Calculated properties

amorphous Ga-Zn mixed oxide with a molar Ga-to-Zn ratio of 5:1, Ga atom (bonded to 4 O and 1 H; to 4 O without the defect; 1.98 Å from the defect) at an O vacancy holding one H (charge +1; as H on metal; the missing O was bonded to 3 Ga; nearest metals Ga at 1.8 Å, Ga at 2.2 Å, Ga at 2.4 Å, Ga at 3.3 Å and Ga at 3.5 Å) by DFT (r2SCAN) (remark: not checked against measurements; a learned potential made the glass; without the cell's charged background, about 0.2 eV higher per unit of positive charge; with the core hole its sign may differ) → initial-state ΔBE(Ga 1s) vs. the Ga mean in the defect-free film 0.56 eV, initial-state contribution to the Ga 1s binding energy shift, referenced to the same atom with no defect present 0.47 eV
In-Ga-Zn oxide (amorphous, 2:1:1 metal atomic ratio), Ga atom (bonded to 4 O; 3.65 Å from the defect) at an O vacancy holding one H (charge +1; as H on metal; the missing O was bonded to 3 In and 1 Ga; nearest metals In at 2.0 Å, Ga at 2.0 Å, In at 2.7 Å, In at 3.3 Å and Ga at 3.6 Å) by DFT (r2SCAN) (remark: not checked against measurements; a learned potential made the glass; without the cell's charged background, about 0.2 eV higher per unit of positive charge; with the core hole its sign may differ) → initial-state ΔBE(Ga 1s) vs. the Ga mean in the defect-free film 0.49 eV, initial-state contribution to the Ga 1s binding energy shift, referenced to the same atom with no defect present 0.25 eV
amorphous In-Ga mixed oxide with a molar In-to-Ga ratio of 1:2, Ga atom (bonded to 4 O; 2.41 Å from the defect) at an O vacancy holding two H (charge +2; as one H on metal and a hydroxyl; the missing O was bonded to 4 Ga; nearest metals Ga at 1.8 Å, Ga at 2.0 Å, Ga at 2.2 Å, Ga at 2.2 Å and Ga at 3.3 Å) by DFT (r2SCAN) (remark: not checked against measurements; a learned potential made the glass; without the cell's charged background, about 0.2 eV higher per unit of positive charge; with the core hole its sign may differ) → initial-state ΔBE(Ga 1s) vs. the Ga mean in the defect-free film 0.74 eV, initial-state contribution to the Ga 1s binding energy shift, referenced to the same atom with no defect present 0.38 eV
InGaZnO$_{4}$ in the amorphous state, Ga atom (bonded to 5 O; 3.12 Å from the defect) at interstitial H (charge -1; as H on metal; nearest metals Zn at 1.6 Å, Zn at 1.7 Å, Zn at 3.0 Å, Ga at 3.1 Å and Zn at 3.2 Å) by DFT (r2SCAN) (remark: not checked against measurements; a learned potential made the glass; usually not the lowest form at this charge; without the cell's charged background, about 0.2 eV higher per unit of positive charge; with the core hole its sign may differ) → initial-state ΔBE(Ga 1s) vs. the Ga mean in the defect-free film -0.41 eV, initial-state contribution to the Ga 1s binding energy shift, referenced to the same atom with no defect present 0.02 eV
In-Ga-Zn oxide (amorphous, 1:1:2 metal atomic ratio), Ga atom (bonded to 4 O; 3.22 Å from the defect) at an O vacancy (charge 0; the missing O was bonded to 2 Ga and 1 Zn; nearest metals Ga at 1.5 Å, Ga at 1.8 Å, Ga at 3.2 Å, Zn at 3.3 Å and Zn at 3.4 Å) by DFT (r2SCAN) (remark: not checked against measurements; a learned potential made the glass; includes a lasting rearrangement of the glass; with the core hole its sign may differ) → initial-state ΔBE(Ga 1s) vs. the Ga mean in the defect-free film -0.38 eV, initial-state contribution to the Ga 1s binding energy shift, referenced to the same atom with no defect present 0.11 eV
amorphous In-Ga oxide (In:Ga = 1:5), Ga atom (neighbours O at 1.87, 1.92, 1.98 and 2.00 Å; H at 1.68 Å; nearest metal Ga at 2.95 Å; 1.68 Å from the defect) at an O vacancy holding two H (charge 0; as two H on metals; the missing O was bonded to 1 In and 3 Ga; nearest metals Ga at 2.1 Å, Ga at 2.1 Å, In at 2.3 Å, Ga at 2.8 Å and In at 3.5 Å) by DFT (r2SCAN) (remark: not checked against measurements; a learned potential made the glass; with the core hole its sign may differ) → initial-state ΔBE(Ga 1s) vs. the Ga mean in the defect-free film -0.07 eV, initial-state contribution to the Ga 1s binding energy shift, referenced to the same atom with no defect present -0.20 eV
amorphous In-Ga mixed oxide with a molar In-to-Ga ratio of 3:1, Ga atom (bonded to 4 O; 3.43 Å from the defect) at an O vacancy holding one H (charge +1; as H on metal; the missing O was bonded to 3 In and 1 Ga; nearest metals In at 2.1 Å, In at 2.4 Å, In at 2.5 Å, Ga at 3.2 Å and Ga at 3.4 Å) by DFT (r2SCAN) (remark: not checked against measurements; a learned potential made the glass; includes a lasting rearrangement of the glass; without the cell's charged background, about 0.2 eV higher per unit of positive charge; with the core hole its sign may differ) → initial-state ΔBE(Ga 1s) vs. the Ga mean in the defect-free film -0.26 eV, initial-state contribution to the Ga 1s binding energy shift, referenced to the same atom with no defect present 0.00 eV
amorphous In-Ga-Zn oxide (In:Ga:Zn = 1:4:1), Ga atom (bonded to 4 O; 3.74 Å from the defect) at interstitial H (charge -1; as a hydroxyl; nearest metals Ga at 2.6 Å, In at 2.7 Å, In at 2.8 Å, In at 2.9 Å and Zn at 2.9 Å) by DFT (r2SCAN) (remark: not checked against measurements; a learned potential made the glass; metals trap two of the electrons, and in HSE06 such forms are almost never as stable as charge +1; includes a lasting rearrangement of the glass; without the cell's charged background, about 0.2 eV higher per unit of positive charge; with the core hole its sign may differ) → initial-state ΔBE(Ga 1s) vs. the Ga mean in the defect-free film -0.41 eV, initial-state contribution to the Ga 1s binding energy shift, referenced to the same atom with no defect present -0.12 eV
In-Ga-Zn oxide (amorphous, 4:2:3 metal atomic ratio), Ga atom (bonded to 4 O; 2.30 Å from the defect) at an O vacancy (charge +2; the missing O was bonded to 1 In, 1 Ga and 1 Zn; nearest metals Zn at 2.2 Å, In at 2.2 Å, Ga at 2.3 Å, Zn at 3.3 Å and In at 3.4 Å) by DFT (r2SCAN) (remark: not checked against measurements; a learned potential made the glass; without the cell's charged background, about 0.2 eV higher per unit of positive charge; with the core hole its sign may differ) → initial-state ΔBE(Ga 1s) vs. the Ga mean in the defect-free film 0.29 eV, initial-state contribution to the Ga 1s binding energy shift, referenced to the same atom with no defect present 0.22 eV
Ga$_{2}$O$_{3}$ in the amorphous state, Ga atom (bonded to 5 O; 2.37 Å from the defect) at an O vacancy (charge +2; the missing O was bonded to 3 Ga; nearest metals Ga at 1.8 Å, Ga at 2.2 Å, Ga at 2.4 Å, Ga at 2.4 Å and Ga at 3.2 Å) by DFT (r2SCAN) (remark: not checked against measurements; a learned potential made the glass; includes a lasting rearrangement of the glass; without the cell's charged background, about 0.2 eV higher per unit of positive charge; with the core hole its sign may differ) → initial-state ΔBE(Ga 1s) vs. the Ga mean in the defect-free film 0.52 eV, initial-state contribution to the Ga 1s binding energy shift, referenced to the same atom with no defect present 0.31 eV
In-Ga-Zn oxide (amorphous, 2:3:1 metal atomic ratio), Ga atom (bonded to 4 O; 3.07 Å from the defect) at interstitial H (charge +1; as a hydroxyl; nearest metals Ga at 2.4 Å, In at 2.6 Å, In at 2.9 Å, Zn at 3.0 Å and Ga at 3.1 Å) by DFT (r2SCAN) (remark: not checked against measurements; a learned potential made the glass; includes a lasting rearrangement of the glass; without the cell's charged background, about 0.2 eV higher per unit of positive charge; with the core hole its sign may differ) → initial-state ΔBE(Ga 1s) vs. the Ga mean in the defect-free film -0.07 eV, initial-state contribution to the Ga 1s binding energy shift, referenced to the same atom with no defect present 0.07 eV
amorphous In-Ga-Zn oxide (In:Ga:Zn = 1:3:2), Ga atom (bonded to 4 O; 2.43 Å from the defect) at interstitial H (charge +1; as a hydroxyl; nearest metals Zn at 2.4 Å, Ga at 2.4 Å, In at 2.7 Å, Zn at 3.1 Å and In at 3.1 Å) by DFT (r2SCAN) (remark: not checked against measurements; a learned potential made the glass; without the cell's charged background, about 0.2 eV higher per unit of positive charge; with the core hole its sign may differ) → initial-state ΔBE(Ga 1s) vs. the Ga mean in the defect-free film 0.23 eV, initial-state contribution to the Ga 1s binding energy shift, referenced to the same atom with no defect present 0.08 eV
amorphous In-Ga mixed oxide with a molar In-to-Ga ratio of 1:1, Ga atom (bonded to 4 O; 3.56 Å from the defect) at interstitial H (charge -1; as a hydroxyl; nearest metals Ga at 2.4 Å, In at 2.6 Å, Ga at 2.9 Å, Ga at 3.0 Å and Ga at 3.1 Å) by DFT (r2SCAN) (remark: not checked against measurements; a learned potential made the glass; metals trap two of the electrons, and in HSE06 such forms are almost never as stable as charge +1; includes a lasting rearrangement of the glass; without the cell's charged background, about 0.2 eV higher per unit of positive charge; with the core hole its sign may differ) → initial-state ΔBE(Ga 1s) vs. the Ga mean in the defect-free film 0.01 eV, initial-state contribution to the Ga 1s binding energy shift, referenced to the same atom with no defect present -0.01 eV
In-Ga-Zn oxide (amorphous, 1:3:6 metal atomic ratio), Ga atom (neighbours O at 1.82, 1.83 and 1.91 Å; H at 1.60 Å; nearest metal Zn at 2.97 Å; 1.6 Å from the defect) at interstitial H (charge -1; as H on metal; nearest metals Ga at 1.6 Å, Zn at 2.0 Å, Zn at 2.1 Å, Zn at 3.2 Å and Zn at 3.3 Å) by DFT (r2SCAN) (remark: not checked against measurements; a learned potential made the glass; usually not the lowest form at this charge; without the cell's charged background, about 0.2 eV higher per unit of positive charge; with the core hole its sign may differ) → initial-state ΔBE(Ga 1s) vs. the Ga mean in the defect-free film 0.06 eV, initial-state contribution to the Ga 1s binding energy shift, referenced to the same atom with no defect present -0.40 eV
amorphous Ga-Zn mixed oxide with a molar Ga-to-Zn ratio of 2:1, Ga atom (bonded to 4 O; 3.68 Å from the defect) at interstitial H (charge -1; as a hydroxyl; nearest metals Zn at 2.6 Å, Zn at 2.6 Å, Zn at 2.6 Å, Zn at 2.7 Å and Zn at 2.7 Å) by DFT (r2SCAN) (remark: not checked against measurements; a learned potential made the glass; metals trap two of the electrons, and in HSE06 such forms are almost never as stable as charge +1; includes a lasting rearrangement of the glass; without the cell's charged background, about 0.2 eV higher per unit of positive charge; with the core hole its sign may differ) → initial-state ΔBE(Ga 1s) vs. the Ga mean in the defect-free film -0.25 eV, initial-state contribution to the Ga 1s binding energy shift, referenced to the same atom with no defect present 0.00 eV
In-Ga-Zn oxide (amorphous, 1:2:1 metal atomic ratio), Ga atom (bonded to 4 O; 2.34 Å from the defect) at interstitial H (charge -1; as a hydroxyl; nearest metals Ga at 2.3 Å, Zn at 2.3 Å, In at 2.6 Å, Ga at 2.8 Å and Ga at 3.0 Å) by DFT (r2SCAN) (remark: not checked against measurements; a learned potential made the glass; it may ionize in a larger cell; metals trap two of the electrons, and in HSE06 such forms are almost never as stable as charge +1; without the cell's charged background, about 0.2 eV higher per unit of positive charge; with the core hole its sign may differ) → initial-state ΔBE(Ga 1s) vs. the Ga mean in the defect-free film 0.22 eV, initial-state contribution to the Ga 1s binding energy shift, referenced to the same atom with no defect present -0.11 eV